Formula	Symmetry	System	Functional	Remark	Energy relative to the Cm order [meV/atom]
SnSr₂Ba₂S₅	P1	P1-type order, 44% pairs of dissimilar atoms	r2SCAN meta-GGA	doubtful: it includes the strain energy of another functional's geometry	-16.59
In₂AsP	Pmc2₁	-	PBEsol+D3(BJ)	doubtful: it includes the strain energy of another functional's geometry	-2.209
GaAgSeSO₈	C2/m	C2/m-type order, 100% pairs of dissimilar atoms	HSE06 hybrid DFT	doubtful: it includes the strain energy of another functional's geometry	-2.853
BaSrY2O5	P-1	P-1 order with 0% unlike pairs	HSE06 hybrid DFT	-	-3.159
PdNiPt₁₀	P2/m	-	DFT (PBEsol)	doubtful: the cells may differ in a second way, such as a distortion that only some of them made, so their differences needn't come from the stated change	-23.74
Ga₄TeS₃	C2/m	P1-type order, 44% pairs of dissimilar atoms	HSE06+D3(BJ)	doubtful: it includes the strain energy of another functional's geometry	-14.52
InAlW₂S₈	C2/m	C2/m-type order, 100% pairs of dissimilar atoms	DFT (PBEsol)	-	1.417
LaSrO₄	C2/m	C2/m-type order, 54% pairs of dissimilar atoms	N12	doubtful: it includes the strain energy of another functional's geometry	-10.93